DFT results

Within HSE06 hybrid DFT, InRuNi2C (space group P4/mmm) is found to have a N(E) within ~0.2 eV of E_F of 0.325 states/eV per atom, a G_VRH of 90.06 GPa, a Young's modulus (Voigt–Reuss–Hill average) of 238.7 GPa, a single-crystal elastic constant C11 of 307.3 GPa, a single-crystal elastic constant C12 of 205.3 GPa and a single-crystal elastic constant C13 of 128.1 GPa.
BeCd₇S₇Se (space group R3m) was studied in SevenNet-l3i5 (machine-learned potential), where its min. optical phonon freq. at Γ (imag. as negative) equals 18.76 cm^-1.
Within DFT (PBEsol), SnZr₂B (space group R-3m) is found to have an E_f of -0.63 eV per atom.
Sc₃Y₃B₂N₈ (space group R3m) was studied in DFT (PBEsol), where its min. optical phonon freq. at Γ (imag. as negative) equals -521.1 cm^-1.